YAG (YAG) in Ia-3d, no. 230, substitutional Ge impurity at the Al site (Ge_{Al}), Wyckoff position 24d, coordinated by 4 O at an average distance of 1.77 Å / DD-RSH-CAM / d_min(Ge–O), q = +1: 1.75 angstrom / Δr(Ge) from the lattice site, q = +1: 0.00 angstrom / d_min(Ge–O), q = -1: 1.91 angstrom / Δr(Ge) from the lattice site, q = -1: 0.28 angstrom
macedonite (lead titanate), substitutional Ge impurity at the Pb site (Ge_{Pb}) / DD-RSH-CAM / d_min(Ge–O), q = +2: 1.77 angstrom / Δr(Ge) from the lattice site, q = +2: 1.41 angstrom / d_min(Ge–O), q = 0: 2.08 angstrom / Δr(Ge) from the lattice site, q = 0: 0.48 angstrom
B-tantalum pentoxide, substitutional Ge impurity at the Ta site (Ge_{Ta}) / HSE06 (remark: this charge state isn't settled) / d_min(Ge–O), q = +1: 1.77 angstrom / Δr(Ge) from the lattice site, q = +1: 0.21 angstrom / d_min(Ge–O), q = 0: 1.86 angstrom / Δr(Ge) from the lattice site, q = 0: 0.20 angstrom / d_min(Ge–O), q = -1: 1.82 angstrom / Δr(Ge) from the lattice site, q = -1: 0.11 angstrom
cubic SrTiO3 in Pm-3m, Ge on Ti's site / r2SCAN / d_min(Ge–O), q = 0: 1.91 angstrom / Δr(Ge) from the lattice site, q = 0: 0.00 angstrom
rhombohedral barium titanate, substitutional Ge impurity at the Ti site (Ge_{Ti}) / r2SCAN (remark: this charge state isn't settled) / d_min(Ge–O), q = -2: 2.10 angstrom / Δr(Ge) from the lattice site, q = -2: 0.14 angstrom
monoclinic tungsten trioxide in P21/c, no. 14, substitutional Ge impurity at the W site (Ge_{W}) / DD-RSH-CAM / d_min(Ge–O), q = -2: 1.78 angstrom / Δr(Ge) from the lattice site, q = -2: 0.06 angstrom
orthorhombic HZO in Cmmm, no. 65, substitutional Ge impurity at the Hf site (Ge_{Hf}) / HSE06 / d_min(Ge–O), q = +2: 1.80 angstrom / Δr(Ge) from the lattice site, q = +2: 0.33 angstrom / d_min(Ge–O), q = 0: 1.95 angstrom / Δr(Ge) from the lattice site, q = 0: 0.00 angstrom / d_min(Ge–O), q = -2: 2.17 angstrom / Δr(Ge) from the lattice site, q = -2: 0.03 angstrom